First-principles data

## Pb3Sr9O2 (P-3m1, #164)
r2SCAN results
modulus of elasticity in shear: 31 GPa
Young's modulus: 73 GPa

## SnSb4Te7 (P-3m1, #164)
r²SCAN+rVV10 results
modulus of elasticity in shear: 22 GPa
Young's modulus: 54 GPa

## SnAu2F8 (P-1, #2)
r2SCAN results
modulus of elasticity in shear: 11 GPa
Young's modulus: 29 GPa

## BaFe2P2O8 (P2_1/c, #14)
r²SCAN+U results
modulus of elasticity in shear: 35 GPa
Young's modulus: 92 GPa